Computed values

| Compound | Space group | System | Method | Remark | m$_{e}$* [mₑ] | observed |
|---|---|---|---|---|---|---|
| GaAlN$_{2}$ | P3m1, trigonal | at the lattice parameters of InAlN$_{2}$ | DFT (PBE) | - | 0.16 | - |
| anatase TiO$_{2}$ | - | - | DFT (PBEsol) | - | 0.56 | electron mass 1 m_e (anatase, single crystal) |
| 2H-AlN | - | - | DFT (PBEsol) | - | 0.30 | - |
| Mg$_{2}$TeSe | Cm, monoclinic | - | GLLB-SC | - | 0.26 | - |
| β-cristobalite-type GeO$_{2}$ | I$\bar{4}$2d, tetragonal | - | rev-vdW-DF2 | - | 0.48 | - |
| MgZnSe$_{2}$ | R$\bar{3}$m, rhombohedral | - | DFT (PBEsol) | doubtful: the gap is so narrow that the bands may be inverted | 0.22 | - |
| NaLi$_{7}$Se$_{4}$ | P$\bar{4}$3m, cubic | - | DFT (LDA) | - | 0.39 | - |
| InYNAs | P3m1, trigonal | - | DFT (LDA) | - | 0.13 | - |
| zinc blende BP | F$\bar{4}$3m, cubic | (001) in-plane biaxial strain of -1.2% | DFT (LDA) | - | 0.31 | unstrained BP (zincblende, F-43m): electron mass 0.67 m_e (300 K) |
| wurtzite CdSe | - | at p = 2 GPa | DFT (PBEsol) | - | 0.06 | CdSe (P63mc) at ambient pressure: electron mass 0.13 m_e (mean value) |
| beta-cristobalite SiO2 | I-42d | -1% uniaxial strain along [001] | DFT (r2SCAN) | - | 0.54 | SiO2 (amorphous): electron mass 0.5 m_e (film, tunnelling effective mass, thermally grown thin oxide, Fowler-Nordheim tunnelling) |
| Al$_{3}$P$_{2}$Sb | I$\bar{4}$m2, tetragonal | at the lattice parameters of Ga$_{3}$P$_{2}$Sb | TASK | doubtful | 0.35 | - |
| MgZnO$_{2}$ | P6$_{3}$mc, hexagonal | - | DFT (PBEsol) | - | 0.24 | - |
| 3C-GaP | - | at p = 2 GPa | DFT (PBEsol) | - | 0.31 | GaP (F-43m): electron mass 0.254 m_e (n-type, cyclotron mass, B along [100], pulsed-field cyclotron resonance) |
| ZnTe | F-43m | - | mBJ | - | 0.17 | electron mass 0.122 m_e (cubic) |
| half-Heusler TiNiSi | - | +2.4% strain applied along the [001] axis | DFT (PBEsol) | doubtful | 0.90 | - |